DFT results

DD-RSH-CAM predicts that P_Mg in MgO [Fm-3m] (remark: this charge state isn't settled) has a r_min(P–O), charge state q = +3 of 1.73 Å, an off-centre displacement of the P atom at charge +3 of 0.00 Å, a r_min(P–O), charge state q = +1 of 1.67 Å and an off-centre displacement of the P atom at charge +1 of 0.40 Å.